compound, space group, theory, remark, formation energy per atom [eV atom⁻¹]
MnFePdNi5, #123, PET-OMat-S (machine-learned potential), -, -0.09
Ge3C, #186, PET-OMat-S (machine-learned potential), -, 0.55
YRu3SnSi, P-6m2, DFT-r2SCAN, doubtful: it includes the strain energy of another functional's geometry, -0.37
GeBi2Sb2Te7, #164, MS2, doubtful: it includes the strain energy of another functional's geometry, -0.14